Simulation summary

r²SCAN predicts that Fe diffusion along the coincidence interface of Cu(111) with β-Si3N4(0001) (matched at 9:1 surface cells, rotated by 0°, Si3N4 strained by -0.3% and -0.3%) (remark: this method missed its lab check; an idealized interface) has a migration barrier of the pair of substitutional Fe and a vacancy on Cu sites (along [-101]) of 1.34 eV and a migration barrier of the pair of substitutional Fe and a vacancy on Cu sites (along [1-21]) of 1.34 eV.